DFT results

| formula | symmetry | method | unsigned on-site spin magnetic moment (Cu, w/ SOC) [μ_B] |
|---|---|---|---|
| TlCuZrF₇ | #63 | r2SCAN+U | 0.83 |